RbKI2O6 (Pm), H_i^{0}, 30-atom cell by DFT-PBEsol -> total magnetic moment per cell 1 μ_B
TaPd2Cu(100) slab (I4/mmm), 3.8 Å film by DFT-HSE06 -> calculated energy band gap 0.00 eV
Ba3Hf2ZrO9 (P-3m1), V_Ba^{0} (site 1 of 2), 45-atom cell by DFT-HSE06 -> calculated max. energy gap near E_F 4.812 eV, calculated E_gap (HOMO-LUMO) 0.000 eV, total magnetic moment per cell 1.999 μ_B, maximum atom-resolved spin moment 0.110 μ_B
MgSc2SnO6, slab model of the (10-10) surface, about 9 Å thick (on the ordered crystal's own axes), with Al for the outermost Sc by DFT-PBEsol -> E_vac − E_CBM 4.94 eV
Si7C5Ge2 (Imm2) by DFT-HSE06 -> density of states within about 0.4 eV of the Fermi energy 0.104 states/eV per atom
BaMgAgGa (R3m), (11-20) surface, 4.7 Å film by DFT (LDA) (remark: doubtful: it includes the strain energy of another functional's geometry) -> surface energy σ 0.83 J/m2
SrCuAs (P63/mmc) by DFT-PBEsol -> density of states within about 0.2 eV of the Fermi energy 0.111 states/eV per atom
TeSe2 (C2), 2D form, 2 layers by HISS -> E_vac − E_CBM 3.52 eV
La4PSeS2 (I-4m2) by DFT-r2SCAN -> mass per unit volume 5.641 g/cm3, mean nearest-neighbor separation 2.955 angstrom, a-axis length 5.990 angstrom, length of lattice vector c 11.97 angstrom, average distance between Se and its 6 nearest neighbours 3.015 angstrom, average distance between S and its 6 nearest neighbours 2.992 angstrom
Ca2PdPtO6 (P312) by EV93 (remark: doubtful) -> CBM effective mass 1.81 m_e
MgAg2Zn (Fm-3m), (110) surface, 6.8 Å film by DFT-PBEsol -> surface energy σ 1.00 J/m2
Nb5Mn (P4/mmm) by DFT-PBEsol (remark: without LO-TO splitting) -> highest phonon wavenumber at q = 0 (without LO–TO splitting) 258 1/cm
TiMo3Te8 (Pmm2) by DFT-HSE06 -> density of states within about 0.4 eV of the Fermi energy 0.313 states/eV per atom
W3Mo3Al2 (R32), V_Mo^{0}, 32-atom cell by HISS -> density of states within about 0.4 eV of the Fermi energy 0.358 states/eV per atom
La2Pd4AgSi3 (P-4m2), Au_Pd (site 2 of 3), 1 in 16 by DFT-PBEsol -> density of states within about 0.4 eV of the Fermi energy 0.565 states/eV per atom
BaSrMgHgN (Pmmm) by DFT-r2SCAN -> average volume per atom 26.3 Å^3/atom
TlAlPo2 (I4/mcm), (101) surface, 10.7 Å film by DFT-HSE06 -> E_vac − E_CBM 3.51 eV
monoclinic CoGeO3(001) slab, 7.4 Å film by DFT-HSE06 -> surface energy σ 1.29 J/m2
Li2PtH6 (Fm-3m), (111) surface, 3.8 Å film by HISS -> ionization energy 7.33 eV
Fe5Si3 (Im-3m) by DFT-r2SCAN -> density of states within about 0.4 eV of the Fermi energy 0.396 states/eV per atom, spin polarisation in the vicinity of the Fermi level 76.79 %, maximum atom-resolved spin moment 2.798 μ_B [measured: Fe5Si3 (D8_8 (Mn5Si3 type), P63/mcm): ordered moment = 1.55 μB (for Fe, 0 K, 6g site)]
Hg3Zn4Te7 (Cm) by SevenNet-l3i5 (machine-learned potential) -> G_H 15.57 GPa, modulus of elasticity (Hill average) 41.23 GPa, isotropic Poisson ratio (VRH) 0.324
Na2ScSbSe2S2 (P2/m) by DFT-PBEsol -> formation enthalpy -1.15 eV/atom
BiSbSTe2 (Cm), 2D form, 2 layers by optB88-vdW (remark: doubtful) -> ionization energy 4.67 eV
La2Ir2RhHg (C2/m) by DFT-HSE06 -> calculated energy band gap 0.00 eV